DD-PBE0 on HSE06 geometries predicts that the F–H complex (F_i–H_i) in α-quartz SiO2 (#154) (charge +1, spin 1/2, about C1 symmetry, nucleus: Si with 4 O at 1.59 to 1.69 Å, 1.69 Å from the atom with the most spin) (remark: HSE06, which gave the structure, may spread the hole too far; the isotropic part lacks core polarization) has a ²⁹Si a_iso of 26.4 MHz and an anisotropic ²⁹Si hyperfine constant b (A∥ = a + 2b) of -0.73 MHz.
DD-PBE0 on HSE06 geometries predicts that the Sb–C complex (Sb_Si–C_i) in diamond cubic Si (charge 0, spin 1/2, about Cs symmetry, nucleus: Si with 3 Si at 2.35 to 2.37 Å and 1 Sb at 2.66 Å, 5.86 Å from the atom with the most spin) (remark: the isotropic part lacks core polarization) has a ²⁹Si a_iso of -86.3 MHz and an anisotropic ²⁹Si hyperfine constant b (A∥ = a + 2b) of -10.2 MHz.
r²SCAN on HSE06 geometries predicts that the C–C complex (C_N–C_Si) in β-Si3N4 (charge 0, spin 1/2, on the N site with 3 Si at a mean 1.73 Å, about Cs symmetry, nucleus: Si with 3 N at 1.72 to 1.75 Å and 1 C at 1.86 Å, 1.86 Å from the atom with the most spin) (remark: the isotropic part lacks core polarization) has a ²⁹Si a_iso of 40.7 MHz and an anisotropic ²⁹Si hyperfine constant b (A∥ = a + 2b) of -1.72 MHz.
r²SCAN on HSE06 geometries gives interstitial Si (Si_i) in 4H-SiC (4H polytype, charge -1, spin 1/2, about C1 symmetry, nucleus: Si with 4 C at 1.82 to 1.91 Å and 1 Si at 2.48 Å, 2.48 Å from the atom with the most spin) (remark: this charge is never the stable one; the isotropic part lacks core polarization) a ²⁹Si a_iso of -17.5 MHz and an anisotropic ²⁹Si hyperfine constant b (A∥ = a + 2b) of -0.09 MHz.
DD-PBE0 on HSE06 geometries gives the vacancy–vacancy complex (V_O–V_Si) in Si2N2O (#36) (charge 0, spin 1, about C1 symmetry, nucleus: Si with 1 O at 1.64 Å and 3 N at 1.71 to 1.74 Å, 4.55 Å from the atom with the most spin) (remark: the ground state is unsure; the isotropic part lacks core polarization) a ²⁹Si a_iso of 10.6 MHz and an anisotropic ²⁹Si hyperfine constant b (A∥ = a + 2b) of -0.96 MHz.
HSE06 gives the P–vacancy complex (P_Ge–V_Si) in zinc-blende Si0.5Ge0.5 (an ordered alloy, charge 0, spin 1/2, about Cs symmetry, nucleus: Si with 4 Ge at 2.39 to 2.43 Å, 5.91 Å from the atom with the most spin, mean of 2 alike) (remark: the isotropic part lacks core polarization) a ²⁹Si a_iso of -19.9 MHz and an anisotropic ²⁹Si hyperfine constant b (A∥ = a + 2b) of -4.04 MHz.